Computed values

r2SCAN predicts that a (112)-oriented surface of TiNi2Si2 in I4/mmm has a surface energy of 2.0 J/m2.

r2SCAN+rVV10 gives a (312)-oriented surface of CuAsTe in Pnma a surface energy of 0.5 J/m2.

r2SCAN predicts that a (310)-oriented surface of Si3As2H6 in I-43m has a surface energy of 0.0 J/m2.

r2SCAN gives a (131)-oriented surface of V3Be2Si in Cmcm a surface energy of 3.0 J/m2.

r2SCAN+U+rVV10 predicts that a (310)-oriented surface of Cu3TaO4 in C2/c has a surface energy of 0.9 J/m2.

r2SCAN predicts that a (0001)-oriented surface of NiMoPS2 in P3m1 has a surface energy of 0.0 J/m2.

r2SCAN predicts that a (11-22)-oriented surface of Ti3Cr2Ge3 in P63/mcm has a surface energy of 1.6 J/m2.

r2SCAN+rVV10 predicts that a (110)-oriented surface of Cs2ZrSnTe4 in P2/m (remark: perhaps lowered by a distortion) has a surface energy of 0.3 J/m2.